transition-state theory on rev-vdW-DF2//r²SCAN+rVV10 run on bare TiN(100) surface, reaction [C5H7O2]* + Mo(C6H6)2 → [C5H7O2]Mo(C6H6)* + C6H6 at a full inhibitor layer of acetylacetone (enol) (bound by Hacac → C5H7O2* + ½ H2; 3.4 per nm²), less one molecule per cell,, A = 1.78 nm², P = 10 Pa (remark: not checked against measurements; a structure isn't fully relaxed; from a constrained structure, not a true saddle; the top may be a constrained point on the way into the layer; with estimated vibrations) finished: log10 of the reaction probability per collision (250 °C) = -17.0
transition-state theory on r²SCAN+rVV10 run on W(110) (clean surface), reaction Mo(C6H6)2 → C12H11Mo* + H* (by C-H scission) at a full inhibitor layer of (dimethylamino)trimethylsilane (bound by SiMe3(NMe2) → SiC5H14N* + ½ H2; 2.0 per nm²), less one molecule per cell,, A = 1.48 nm², P = 10 Pa (remark: not checked against measurements; a structure isn't fully relaxed; with estimated vibrations) finished: log10 of the reaction probability per collision (250 °C) = 0.0
transition-state theory on optB88-vdW//r²SCAN+rVV10 run on Mo(110) (clean surface), reaction [C5H7O2]* + Mo(C6H6)2 → [C5H7O2]Mo(C6H6)* + C6H6 at a full inhibitor layer of acetylacetone (enol) (bound by Hacac → C5H7O2* + ½ H2; 3.3 per nm²), A = 1.54 nm², P = 10 Pa (remark: not checked against measurements; a structure isn't fully relaxed; from a constrained structure, not a true saddle; the true top may be higher; with estimated vibrations) finished: log10 of the reaction probability per collision (250 °C) = -17.6
transition-state theory on optB88-vdW//r²SCAN+rVV10 run on amorphous SiO2 after drying, with exposed, strained Si and a free OH coverage of 1.4 per nm², reaction MoOCl4 → MoOCl3* + Cl*, A = 1.45 nm², P = 10 Pa (remark: r2SCAN+rVV10 missed its lab check on sticking probabilities; a higher saddle may lie on the way; an upper limit; no saddle was found; one patch of a glass that a learned potential made; the slab has a lower form) finished: log10 of the reaction probability per collision (250 °C) = 0.0
transition-state theory on rev-vdW-DF2//r²SCAN+rVV10 run on Ru(0001) (clean surface), reaction MoO2Cl2 → MoO2Cl* + Cl* at a full inhibitor layer of acetylacetone (enol) (bound by Hacac → C5H7O2* + ½ H2; 2.5 per nm²), less one molecule per cell,, A = 1.57 nm², P = 10 Pa (remark: not checked against measurements; an upper limit; with estimated vibrations) finished: log10 of the reaction probability per collision (400 °C) = 0.0